Calculated properties

## Mn<sub>3</sub>Pt (space group No. 194)
r2SCAN results
D(E<sub>F</sub>) with spin-orbit interaction: 0.49 per eV per atom
atomisation energy per atom including spin-orbit effects: 4.16 eV/atom

## La2PtTe (space group R-3m)
r²SCAN+rVV10 results
D(E<sub>F</sub>) with spin-orbit interaction: 0.26 per eV per atom